Relaxed structures from a DFT study of the aqueous oxidation of the Si-Si bond of Si(SiH3)F2-SiH3 (a cluster model of silicon) by H2O2; 6 further explicit waters, multistep oxidation

They can include metastable forms and fragments. Learned potentials proposed many of the starting structures.

The reactants' complex (2 F, 20 H, 8 O and 3 Si atoms, singlet), relaxed in B3LYP-D4 in a continuum of water:
33
pbc="F F F"
F -2.736 -1.75 -1.419
Si -2.689 -0.328 -2.221
F -4.166 -0.353 -2.946
Si -1.125 -0.451 -3.974
Si -2.768 1.453 -0.687
O 0.642 0.536 -0.941
O -0.331 -0.518 -1.023
O 2.821 0.828 2.753
O -0.215 -1.648 1.329
O 0.627 1.855 1.456
O -1.006 0.358 3.073
O 2.9 -0.847 -1.001
O 2.547 -1.607 1.6
H -0.414 -1.754 -3.919
H -0.148 0.658 -3.864
H -1.823 -0.342 -5.283
H -4.053 2.187 -0.829
H -1.653 2.395 -0.946
H -2.669 0.923 0.695
H 0.524 2.802 1.28
H -0.322 -0.933 -0.097
H 2.632 0.845 3.703
H 2.048 1.276 2.329
H 0.755 -1.717 1.489
H -0.538 -1.001 2.001
H 1.51 0.038 -1.035
H 0.601 1.408 0.573
H -1.938 0.566 2.907
H -0.501 1.013 2.534
H 2.855 -1.611 -1.597
H 2.857 -1.224 -0.087
H 3.066 -2.292 2.049
H 2.709 -0.763 2.1

The products' complex (2 F, 20 H, 8 O and 3 Si atoms, singlet), relaxed in B3LYP-D4 in a continuum of water:
33
pbc="F F F"
F -2.835 -0.793 -1.167
Si -1.99 -2.169 -1.113
F -3.115 -3.225 -1.632
Si -1.334 -2.821 1.025
Si 0.614 -1.73 -2.827
O -0.885 -2.184 -2.29
O -0.336 -0.236 -0.109
O -0.541 2.128 -1.462
O -0.903 1.046 2.223
O 2.345 0.061 0.454
O -1.369 3.422 0.879
O 2.245 2.137 -1.378
O 1.767 1.061 2.919
H -1.887 -1.879 2.027
H -1.854 -4.184 1.309
H 0.146 -2.845 1.097
H 0.63 -0.281 -3.125
H 1.639 -2.058 -1.812
H 0.872 -2.5 -4.065
H 2.256 0.378 1.391
H 0.635 -0.265 0.049
H -1.301 2.617 1.447
H -0.839 2.672 -0.697
H -0.792 0.487 1.409
H 0.438 2.233 -1.489
H -1.569 0.597 2.764
H 3.014 -0.639 0.463
H -0.47 0.578 -0.658
H -2.311 3.649 0.874
H 2.374 1.38 -0.759
H 2.63 1.844 -2.217
H 0.786 1.05 2.803
H 1.941 0.47 3.667

An intermediate (2 F, 20 H, 8 O and 3 Si atoms, singlet), relaxed in B3LYP-D4 in a continuum of water:
33
pbc="F F F"
F -2.553 0.93 -3.358
Si -1.601 0.21 -2.09
F -0.833 1.665 -1.849
Si -0.515 -1.253 -3.588
Si -3.606 -0.242 -0.919
O 0.722 -0.565 -0.867
O -0.717 -0.501 -0.64
O 3.119 0.769 2.419
O -0.849 0.411 1.722
O 2.034 1.633 0.056
O 0.049 2.797 1.473
O 1.364 -2.58 0.745
O 1.063 -0.87 2.895
H -1.396 -1.573 -4.748
H -0.131 -2.551 -2.97
H 0.722 -0.649 -4.162
H -4.386 1.016 -0.741
H -3.465 -0.872 0.422
H -4.446 -1.156 -1.746
H 2.54 2.027 -0.67
H -0.831 0.04 0.754
H 3.956 0.304 2.268
H 2.84 1.101 1.531
H -0.128 -0.09 2.243
H -0.547 1.393 1.659
H 0.971 -1.369 -0.324
H 1.558 0.852 -0.328
H 0.806 2.55 0.882
H -0.534 3.355 0.934
H 1.241 -2.11 1.602
H 0.707 -3.294 0.748
H 0.972 -1.092 3.835
H 1.871 -0.287 2.81
